At the PBEsol level, Heusler ScPd2Al shows a constant-volume pressure rise per kelvin at 300 K from DFT-PBEsol of 5.84 MPa/K. According to PBEsol, GaAl3 [#221] has a constant-volume pressure rise per kelvin at 300 K from DFT-PBEsol of 5.22 MPa/K.